Computed values

Cs2Li4MoO6 (P-3m1, #164)
functional: hybrid DFT (HSE06)
ΔHf: -1.78 eV/atom